Computed values

CSi3 (P-4m2, No. 115)
functional: GGA-PBEsol
remark: without LO-TO splitting
maximum zone-center phonon frequency (no LO-TO splitting): 622 1/cm

Ge3Ir4Ni4Si5 (Pm, No. 6)
functional: GGA-PBEsol
D(E) averaged from about 0.4 eV below to about 0.4 eV above E_F: 0.335 states/eV per atom

GeO8Si2Sn (C2, No. 5), uniaxial [100] strain of -1%
functional: rigid-ion Morse (force field)
strain energy per atom: 0.151 meV/atom
tension-positive uniaxial stress: -0.243 GPa

BiSbSeTe2 (Imm2, No. 44)
functional: GGA-PBE
volume per atom: 31.8 A^3/atom